First-principles data

Li2ZnGeS4 (Pmn21) was studied in r²SCAN, without spin-orbit coupling, over all directions, where its me* equals 0.46 mₑ.